compound	symmetry	case	functional	result
TiN (titanium nitride)	-	under uniaxial strain of +0.75% in the [110] direction	GFN1-xTB (tight binding)	wavenumber of the lowest-lying optical phonon at the Brillouin zone centre (negative if imaginary) 281.9 cm-1
L12 NbCo3	Pm-3m	-	DFT-PBEsol	C44 181.8 GPa; VRH Poisson's ratio 0.265; longitudinal wave velocity of the polycrystalline aggregate 6.863 km s⁻¹; transverse wave speed cT in a polycrystalline solid 3.882 km s⁻¹; Debye temperature derived from elastic moduli 569.4 K